formula  space group  system  theory  remark  result
Zr3MoN4  Cmmm, No. 65  at a pressure of 3 GPa  DFT-PBEsol  -  near-Fermi-level density of states (DOS, window half-width ≈ 0.2 eV) 0.314 states/eV per atom
MoSnS4  P-4m2, No. 115  -  DFT (LDA)  -  near-Fermi-level density of states (DOS, window half-width ≈ 0.2 eV) 0.802 states/eV per atom
SnPtTe4  P2/m  +1.2% uniaxial strain along [010]  LAK  -  near-Fermi-level density of states (DOS, window half-width ≈ 0.2 eV) 0.312 states/eV per atom
MnCoB2  Pmn21  -  DFT-PBEsol  -  near-Fermi-level density of states (DOS, window half-width ≈ 0.2 eV) 0.511 states/eV per atom; near-E_F spin polarization -45.38 %; max. atomic spin moment m_s 1.742 Bohr magnetons
PbSiGe2  Pmm2  +2.25% shear strain between [100] and [001]  DFT-PBEsol  -  near-Fermi-level density of states (DOS, window half-width ≈ 0.2 eV) 0.084 states/eV per atom; elastic strain energy 1.605 meV atom⁻¹; shearing stress 0.895 GPa
In2NiSn  Fm-3m, No. 225  -  MS2  -  near-Fermi-level density of states (DOS, window half-width ≈ 0.2 eV) 0.514 states/eV per atom; avg. Fermi velocity v_F 5.636 10⁵ m/s
Mo3Sb2  R-3m, No. 166  at a pressure of 6 GPa  revTPSS  -  near-Fermi-level density of states (DOS, window half-width ≈ 0.2 eV) 0.753 states/eV per atom
CoNiSi2  Pmc21  -  DFT-PBEsol  -  near-Fermi-level density of states (DOS, window half-width ≈ 0.2 eV) 0.332 states/eV per atom
Y3Sc3FeSb2  Amm2  +1% uniaxial strain along [010]  LAK  -  near-Fermi-level density of states (DOS, window half-width ≈ 0.2 eV) 0.885 states/eV per atom
ordered Ta1.5Nb0.5CN  P3m1, No. 156  +1% axial strain in the [0001] direction  DFT (LDA)  -  near-Fermi-level density of states (DOS, window half-width ≈ 0.2 eV) 0.597 states/eV per atom
Fe3Cu3Se4  Cm, No. 8  -  revTPSS  -  near-Fermi-level density of states (DOS, window half-width ≈ 0.2 eV) 0.652 states/eV per atom; near-E_F spin polarization 1.56 %; max. atomic spin moment m_s 2.404 Bohr magnetons
Re3Mn3In2C2  P-4m2, No. 115  -  DFT-PBEsol  not the ground state  near-Fermi-level density of states (DOS, window half-width ≈ 0.2 eV) 0.782 states/eV per atom; near-E_F spin polarization -13.01 %; max. atomic spin moment m_s 1.978 Bohr magnetons